Simulation summary

RbSb$_{2}$Po$_{4}$ [P$\bar{1}$, triclinic] / r²SCAN+rVV10 / computed band gap: 0.31 eV
Ag$_{2}$IrF$_{8}$ [C2/m, monoclinic] / r²SCAN+rVV10 / site moments (Ag): 0.37 μB / site moments (Ir): 0.83 μB
chromium monoarsenide [P6$_{3}$/mmc, hexagonal], (0001) facet, terminated by a half layer of As, with Cr beneath / DFT (r2SCAN) / outer atoms move out from slab middle (As): -0.14 Å
hafnium(IV) oxide, migration of the F$_\text{O}$–v$_\text{O}$ pair, monoclinic, charge state +1 / DFT (r2SCAN) (remark: this method missed its lab check) / migration barrier (within the (1 0 0) plane): 2.98 eV
wurtzite zinc monoxide, Zn–Ag complex (Zn$_\text{i}$–Ag$_\text{Zn}$) / hybrid DFT (HSE06) / binding energy (positive if they attract) (Fermi level at the valence band's top): 0.62 eV / binding energy (positive if they attract) (Fermi level at mid-gap): 2.04 eV / binding energy (positive if they attract) (Fermi level at the conduction band's bottom): 2.04 eV / binding energy (positive if they attract) (between neutral defects): 3.43 eV
Mn3Pd5 [Cmmm], neutral Mn vacancy, site 2a at 0 0 0, Mn-rich / DFT (r2SCAN) / formation energy: 2.40 eV
Ti$_{5}$Se$_{4}$ [I4/m, tetragonal], (110) facet, Se-terminated, with Ti beneath / DFT (r2SCAN) / moment within spheres of topmost atoms (Ti): 0.90 μB
aluminum orthotantalate [I4$_{1}$md, tetragonal], substitutional Mg on the Al site (MgAl), growth conditions most conducive to defect formation / r²SCAN with HSE06 band edges (remark: further charges may be stable) / formation energy with Fermi level at valence band top (charge -1): 2.44 eV